DFT results

With r2SCAN meta-GGA, we obtain for Co17Ni12 in I-43m a density of 9.02 g/cm³, a decomposition energy ΔE_d (compound minus competing phases) of 100 meV atom⁻¹, a cohesive energy E_c of 4.59 eV/atom and a density of states at the Fermi level of 0.85 per eV per atom.
With r2SCAN meta-GGA, we obtain for NiC4N6 in P42/mnm, No. 136 a density of 1.96 g/cm³, a decomposition energy ΔE_d (compound minus competing phases) of 323 meV atom⁻¹ and a cohesive energy E_c of 5.49 eV/atom.
With r2SCAN meta-GGA, we obtain for SrHf2O5 in Amm2, No. 38 a density of 7.94 g/cm³ and a cohesive energy E_c of 7.20 eV/atom.
Calculations on AgPH2S in P21/c, No. 14 with r2SCAN meta-GGA yield a density of 3.67 g/cm³, a decomposition energy ΔE_d (compound minus competing phases) of 6 meV atom⁻¹ and a cohesive energy E_c of 2.89 eV/atom.
Calculations on RhBi2 in P31m, No. 157 with DFT (PBEsol) yield a density of 11.70 g/cm³, a decomposition energy ΔE_d (compound minus competing phases) of 41 meV atom⁻¹ and a density of states at the Fermi level of 0.52 per eV per atom. Experiment gives RhBi2 (α, P21/c) a density of 11.94 g/cm³ (X-ray).
With r²SCAN+rVV10, we obtain for CdGa4 in I4/m, No. 87 a density of 7.04 g/cm³, a decomposition energy ΔE_d (compound minus competing phases) of 134 meV atom⁻¹, a cohesive energy E_c of 2.56 eV/atom and a density of states at the Fermi level of 0.32 per eV per atom.
Calculations on La9C48O8 in P-3m1, No. 164 with r2SCAN meta-GGA yield a density of 4.07 g/cm³, a decomposition energy ΔE_d (compound minus competing phases) of 29 meV atom⁻¹, a cohesive energy E_c of 7.31 eV/atom and a density of states at the Fermi level of 0.31 per eV per atom.
Calculations on Ga3PSe3 in Cmc21, No. 36 with r²SCAN+rVV10 yield a density of 4.89 g/cm³ and a cohesive energy E_c of 3.59 eV/atom.
Calculations on Pr2Te3O12 in P-3m1 with r2SCAN meta-GGA yield a density of 5.00 g/cm³ and a decomposition energy ΔE_d (compound minus competing phases) of 3 meV atom⁻¹.
Calculations on Bi2Te2S in P-3c1, No. 165 with rev-vdW-DF2 yield a density of 7.06 g/cm³ and a decomposition energy ΔE_d (compound minus competing phases) of 13 meV atom⁻¹. When Bi2Te2S (tetradymite, R-3m) is measured, the density is 7.5 g/cm³ (natural mineral).
Calculations on Li2MgSiTe3Se in Pna21, No. 33 with r2SCAN meta-GGA yield a density of 3.72 g/cm³, a decomposition energy ΔE_d (compound minus competing phases) of 33 meV atom⁻¹ and a cohesive energy E_c of 3.19 eV/atom.
With r2SCAN meta-GGA, we obtain for CsGd2Ru6Si4As2 in I4/mmm, No. 139 a density of 7.50 g/cm³, a decomposition energy ΔE_d (compound minus competing phases) of 16 meV atom⁻¹, a cohesive energy E_c of 5.53 eV/atom and a density of states at the Fermi level of 0.30 per eV per atom.
Calculations on Cu2GeO3 in Cc, No. 9 with r2SCAN meta-GGA yield a density of 5.52 g/cm³, a decomposition energy ΔE_d (compound minus competing phases) of 182 meV atom⁻¹ and a cohesive energy E_c of 4.35 eV/atom.
With r2SCAN meta-GGA, we obtain for TaInSi in P4/nmm, No. 129 a density of 9.71 g/cm³, a cohesive energy E_c of 5.04 eV/atom and a density of states at the Fermi level of 0.503 per eV per atom.
With rev-vdW-DF2, we obtain for epsilon-GaSe a density of 4.94 g/cm³ and a decomposition energy ΔE_d (compound minus competing phases) of -68 meV atom⁻¹. Experiment gives GaSe (hexagonal, P63/mmc) a density of 5.03 g/cm³.
With r²SCAN+U, we obtain for Sr2MgMoO6 in I4/m a density of 5.29 g/cm³.
With r2SCAN meta-GGA, we obtain for Cs3VO4 in Pnma, No. 62 a density of 4.53 g/cm³, a decomposition energy ΔE_d (compound minus competing phases) of -141 meV atom⁻¹ and a cohesive energy E_c of 4.62 eV/atom.
Calculations on Nd5CSe4 in C2/m, No. 12 with r2SCAN meta-GGA yield a density of 6.88 g/cm³, a decomposition energy ΔE_d (compound minus competing phases) of -3 meV atom⁻¹ and a density of states at the Fermi level of 0.38 per eV per atom.
With r²SCAN+rVV10, we obtain for PrLuO3 perovskite a density of 8.41 g/cm³ and a decomposition energy ΔE_d (compound minus competing phases) of -11 meV atom⁻¹.
Calculations on BeCo2Al6O12 in P-3m1, No. 164 with r²SCAN+U yield a density of 4.17 g/cm³ and a decomposition energy ΔE_d (compound minus competing phases) of 17 meV atom⁻¹.
Calculations on KNaBa4As2O in I4/mcm, No. 140 with r²SCAN+rVV10 yield a density of 3.84 g/cm³ and a cohesive energy E_c of 3.48 eV/atom.
With r2SCAN meta-GGA, we obtain for Ti4Nb4Re4Hg3 in I4/mmm, No. 139 a density of 12.29 g/cm³, a decomposition energy ΔE_d (compound minus competing phases) of 21 meV atom⁻¹, a cohesive energy E_c of 5.34 eV/atom and a density of states at the Fermi level of 0.43 per eV per atom.
With r²SCAN+U+rVV10, we obtain for Na7Fe9O18 in P-1, No. 2 a density of 4.23 g/cm³ and a decomposition energy ΔE_d (compound minus competing phases) of 57 meV atom⁻¹.
With r²SCAN+rVV10, we obtain for In2AlAs3 in Cmc21, No. 36 a density of 5.09 g/cm³, a decomposition energy ΔE_d (compound minus competing phases) of 17 meV atom⁻¹ and a cohesive energy E_c of 3.46 eV/atom.
With r2SCAN meta-GGA, we obtain for AlRhF6 in P21/c, No. 14 a density of 4.57 g/cm³, a decomposition energy ΔE_d (compound minus competing phases) of 22 meV atom⁻¹ and a cohesive energy E_c of 4.61 eV/atom.
Calculations on Bi2ZnO4 in P21/c with r²SCAN+rVV10 yield a density of 8.63 g/cm³, a decomposition energy ΔE_d (compound minus competing phases) of 38 meV atom⁻¹ and a cohesive energy E_c of 3.99 eV/atom.
With r²SCAN+rVV10, we obtain for wurtzite ZnTe in P63mc, No. 186 a density of 5.67 g/cm³, a decomposition energy ΔE_d (compound minus competing phases) of 6 meV atom⁻¹ and a cohesive energy E_c of 2.60 eV/atom. Experiment gives ZnTe (ZnS type, F-43m) a cohesive energy of 109 kcal/mol (atomization enthalpy at 298 K, thermochemical cycle). Experiment gives ZnTe (zincblende, F-43m) a density of 5.7 g/cm³.
With r²SCAN+rVV10, we obtain for Pb3Se2S in Pmmn, No. 59 a density of 8.01 g/cm³, a decomposition energy ΔE_d (compound minus competing phases) of 5 meV atom⁻¹ and a cohesive energy E_c of 3.63 eV/atom.
Calculations on MgBeSi2N4 in Pc, No. 7 with r²SCAN+rVV10 yield a density of 3.20 g/cm³, a decomposition energy ΔE_d (compound minus competing phases) of 43 meV atom⁻¹ and a cohesive energy E_c of 5.71 eV/atom.
Calculations on Cd2TiO4 in Pnma, No. 62 with r2SCAN meta-GGA yield a density of 5.68 g/cm³ and a cohesive energy E_c of 4.71 eV/atom.
Calculations on NbNi8InGa6 in Pm-3m, No. 221 with r²SCAN+rVV10 yield a density of 9.02 g/cm³, a decomposition energy ΔE_d (compound minus competing phases) of 87 meV atom⁻¹, a cohesive energy E_c of 4.48 eV/atom and a density of states at the Fermi level of 0.49 per eV per atom.
Calculations on Ba3CaMg2Sn3 in P4/nmm, No. 129 with r2SCAN meta-GGA yield a density of 4.51 g/cm³, a decomposition energy ΔE_d (compound minus competing phases) of 18 meV atom⁻¹, a cohesive energy E_c of 3.10 eV/atom and a density of states at the Fermi level of 0.07 per eV per atom.